With PBEsol on HSE06 geometries, we obtain for iron at the zirconium position (Fe_Zr) in monoclinic zirconium(IV) oxide (P2_1/c) (charge -2, spin 2, about C1 symmetry, nucleus: O with 2 Zr at 1.96 to 2.07 Å and 1 Fe at 2.09 Å, 2.09 Å from the atom with the most spin) an a_iso(¹⁷O) of -11.5 MHz, an anisotropic ¹⁷O hyperfine coupling constant b (A∥ = a + 2b) of -2.08 MHz, a nuclear quadrupole coupling constant of ¹⁷O of 0.47 MHz and an atomic spin population (Voronoi partitioning) of 0.057 electrons.
With PBEsol on HSE06 geometries, we obtain for lutetium at the hafnium position (Lu_Hf) in monoclinic hafnium(IV) oxide (charge 0, spin 1/2, about C1 symmetry, nucleus: O with 2 Hf at 2.11 to 2.21 Å and 1 Lu at 2.25 Å, with the most spin) (remark: a lower, rearranged state exists) an a_iso(¹⁷O) of -16.8 MHz, an anisotropic ¹⁷O hyperfine coupling constant b (A∥ = a + 2b) of -66.8 MHz, a nuclear quadrupole coupling constant of ¹⁷O of -7.20 MHz and an atomic spin population (Voronoi partitioning) of 0.455 electrons.
Calculations on a magnesium–gallium defect pair (Mg_Ga–Ga_i) in beta-gallium sesquioxide (charge +1, spin 1/2, on the Ga site with 6 O at a mean 2.00 Å, about C1 symmetry, nucleus: O with 3 Ga at 1.82 to 1.84 Å, 1.82 Å from the atom with the most spin) with r2SCAN on HSE06 geometries (remark: this charge is never the stable one; in a test radical the isotropic part was over 25% off the all-electron value) yield an a_iso(¹⁷O) of -88.1 MHz and an anisotropic ¹⁷O hyperfine coupling constant b (A∥ = a + 2b) of -7.72 MHz.
With HSE06, we obtain for Ge on Al's site next to interstitial O in α-Al2O3 (R-3c) (charge 0, spin 1/2, about C1 symmetry, nucleus: O with 1 Ge at 1.84 Å, 1 O at 1.85 Å and 2 Al at 1.90 to 2.02 Å, part of the defect, 1.85 Å from the atom with the most spin) (remark: this charge is never the stable one) an a_iso(¹⁷O) of -68.5 MHz, an anisotropic ¹⁷O hyperfine coupling constant b (A∥ = a + 2b) of -77.3 MHz, a nuclear quadrupole coupling constant of ¹⁷O of 5.08 MHz, an asymmetry parameter of the electric-field-gradient (EFG) tensor of 0.35, an atomic spin population (Voronoi partitioning) of 0.429 electrons and a net s-electron spin within the atom's projector augmented-wave sphere of 0.011 electrons.
With PBEsol on HSE06 geometries, we obtain for a nitrogen–sodium defect pair (N_O–Na_i) in alpha-quartz silicon(IV) oxide (P3_221) (charge -1, spin 1/2, about C1 symmetry, nucleus: O with 2 Si at 1.59 to 1.66 Å, 1.66 Å from the atom with the most spin) (remark: this charge is never the stable one) an a_iso(¹⁷O) of -20.0 MHz, an anisotropic ¹⁷O hyperfine coupling constant b (A∥ = a + 2b) of -1.87 MHz, a nuclear quadrupole coupling constant of ¹⁷O of -5.11 MHz and an atomic spin population (Voronoi partitioning) of 0.016 electrons.